Simulation summary

formula, symmetry, case, method, remark, "net atomic charge of S from Bader analysis, site nearest the fault plane [e]", minimum S–Si separation for the site nearest the fault plane [Å], off-center displacement of S at the site closest to the fault plane [Å], "net atomic charge of S from Bader analysis, far from the fault [e]", shortest S–Si bond length far from the fault [Å], off-site shift Δr(S) at a site remote from the fault [Å]
hexagonal SiC, "P6₃mc, hexagonal", "substitutional S on the C site at the (5,3) triple Shockley stacking fault on the (0001) plane, 4H stacking, Zhdanov indices ordered towards the Si face, total charge 0 e", r2SCAN (VASP), the charge may not stay on the guest, -1.6, 2.185, 0.02, -1.6, 2.161, 0.07